formula & space group & functional & density ρ [g/cm³] & avg. NN distance rNN [Å] & a [Å] & lattice parameter b [Å] & lattice parameter c [Å] & average bond length from Se to its 4 closest atoms [Å] \\
\hline
PdPt₃Te₇Se & P1, #1 & r2SCAN & 9.619 & 2.691 & 6.597 & 6.599 & 6.601 & 2.765 \\